CaSiN2 in I-42d
functional: SCAN+rVV10
hole mass (harmonic mean over directions): 1.303 m_e

monoclinic Ca2ZrPbO6 in P21/c, monoclinic
functional: r²SCAN+rVV10
remark: doubtful
hole mass (harmonic mean over directions): 1.236 m_e

cubic BeHg3S4 in P-43m, cubic, under biaxial strain of -1.2% in the (001) plane
functional: PBEsol
hole mass (harmonic mean over directions): 0.844 m_e
energy relative to the unstrained cell: 1.463 meV/atom
mean in-plane stress, positive in tension: -0.794 GPa

tetragonal CsRb2AsO4 in I-42m, tetragonal
functional: r²SCAN
remark: doubtful
hole mass (harmonic mean over directions): 4.121 m_e